Calculations on a nanosheet of Sb$_4$Se$_5$S with PBE yield a mixing energy relative to isostructural Sb$_2$S$_3$ and Sb$_2$Se$_3$ sheets of -1.692 meV/atom.
Calculations on a nanosheet of Sb$_2$SeS$_2$ with LDA yield a mixing energy relative to isostructural Sb$_2$S$_3$ and Sb$_2$Se$_3$ sheets of 2.926 meV/atom.
Calculations on a nanosheet of Sb$_4$SeS$_5$ with r2SCAN (remark: doubtful: it includes the strain energy of another functional's geometry) yield a mixing energy relative to isostructural Sb$_2$S$_3$ and Sb$_2$Se$_3$ sheets of 1.855 meV/atom.